Calculated properties

HgIn2Te4 in I-42m, on the r2SCAN+rVV10 structure by HISS => computed least direct gap 1.45 eV; vs experiment: band gap = 0.9 eV (defect stannite, single crystal, 300 K, direct, E perpendicular to c, electroreflectance)
monoclinic Pb2NbO2(SeO3)2Cl in P21, No. 4, single point on the r2SCAN geometry by mTASK => computed least direct gap 3.48 eV